According to rev-vdW-DF2, Al(CH<sub>3</sub>)<sub>3</sub> adspecies on the Al termination of Al<sub>3</sub>Ti(110) (remark: some starts fell apart, so it may be short-lived) has a zero-point energy change on adsorption (ΔZPE) of 0.03 eV, a total net Bader charge summed over the adsorbate atoms of -1.03 e, a ΔΦ (after minus before adsorption) at one adsorbate per 1.4 nm² of -0.22 eV and a largest harmonic frequency of the adsorbed species of 2996 cm^-1. At the DFT (r2SCAN) level, an O atom (bonded to 1 In and 2 Ga; 3.91 Å from the defect) at interstitial H (charge -1; as H on metal; nearest metals Ga at 1.7 Å, In at 2.0 Å, In at 2.7 Å, Ga at 3.1 Å and Ga at 3.1 Å) in amorphous InGaZnO4 (cooled at 270 K/ps) (remark: not checked against measurements; a learned potential made the glass; usually not the lowest form at this charge; without the cell's charged background, about 0.2 eV higher per unit of positive charge; with the core hole its sign may differ) shows an initial-state oxygen 1s core-electron binding energy minus its mean value in the film without defects of 0.10 eV and a ΔE<sub>B</sub>(O 1s, initial state) with respect to the same site in the defect-free cell of -0.03 eV. At the harmonic transition-state theory on r²SCAN+rVV10//rev-vdW-DF2 level, the reaction Mo(CH2CHCH2)Cp(CO)2* + H* → MoCp(CO)2* + CH3CHCH2* on Mo(110) (remark: the same calculation in rev-vdW-DF2 missed its lab check on barriers; only an estimate, as no saddle converged) shows a common logarithm of the rate constant of the forward reaction in s⁻¹ per site, at 200 °C and unit coverages of -4.2, a common logarithm of the rate constant of the forward reaction in s⁻¹ per site, at 300 °C and unit coverages of -0.9, a common logarithm of the rate constant of the forward reaction in s⁻¹ per site, at 400 °C and unit coverages of 1.4 and a log₁₀(k_−1/s⁻¹), reverse step, per site with θ = 1 for each reacting adsorbate, T = 300 °C of -6.9. According to rev-vdW-DF2, SiH<sub>4</sub>/IrSi(011), Si-terminated, axes b < a < c (remark: this method missed its lab check; some starts fell apart, so it may be short-lived) has an energy of adsorption (negative = exothermic) of -0.24 eV. According to r²SCAN with spin–orbit coupling + Boltzmann transport with a constant mean free path, orthorhombic AsPb<sub>2</sub>Pd<sub>3</sub> [Cmc2<sub>1</sub>] (r2SCAN-optimized geometry, lattice parameters a > b > c) (remark: not checked against measurements) has a three-axis average of the transverse orbital MR at a field-mean free path product of 100 T nm of 1.9 %, a three-axis average of the transverse orbital MR at a field-mean free path product of 1000 T nm of 47 %, a longitudinal orbital magnetoresistance Δρ/ρ at Bℓ = 100 T nm, averaged over three axes of 0.60 % and a longitudinal orbital magnetoresistance Δρ/ρ at Bℓ = 1000 T nm, averaged over three axes of 11 %. According to DFT (r2SCAN), cubic TiN (titanium mononitride) [Fm-3m] (shear plane (110), shear direction [1-10], constant isotropic confining pressure 4 GPa, all other stresses relaxed, stress and strain zeroed after pressurization) has a shear force per unit deformed area at 1.4% shear strain of 3.71 GPa, a shear force per unit deformed area at 3.5% shear strain of 9.02 GPa, a shear force per unit deformed area at 7% shear strain of 17.2 GPa and a shear force per unit deformed area at 10.5% shear strain of 24.6 GPa. At the CCSD(T)//ωB97X-D3(BJ) level, dissociative electron ionisation of an isolated SnH(NH<sub>2</sub>)<sub>2</sub> molecule into SnH(NH<sub>2</sub>)⁺, neutral NH<sub>2</sub> and 2 outgoing electrons (remark: not checked against measurements) shows a thermochemical threshold at 0 K of 10.09 eV. According to r²SCAN with spin–orbit coupling, cubic LiPd<sub>2</sub>Sn [Fm-3m] (remark: not checked against measurements; the lattice has imaginary phonons at 295 K in one or more functionals) has a Sharvin conductance per unit area through the (001) plane of 0.904 ×10¹⁵ S/m², a Sharvin conductance per unit area through the (110) plane of 0.896 ×10¹⁵ S/m², a Sharvin conductance per unit area through the (111) plane of 0.915 ×10¹⁵ S/m² and an orientation-averaged ballistic conductance per unit area of 0.903 ×10¹⁵ S/m².